| formula | symmetry | system | functional | remark | result |
|---|---|---|---|---|---|
| ReWS3Te | No. 156 | - | LDA | doubtful: it includes the strain energy of another functional's geometry | formation energy -0.44 eV per atom |
| Y2CdS4 thiospinel | - | (001) plane strained biaxially by +1%, remaining dimensions unchanged | r2SCAN | - | static dielectric constant 13.4 |
| CeRh2P2 | No. 129 | - | PBEsol | - | formation energy -1.19 eV per atom |
| CoPtGeSi | No. 4 | uniaxial strain ε = +2.4% along [100] | PBE | - | volume 13.9 Å³ per atom |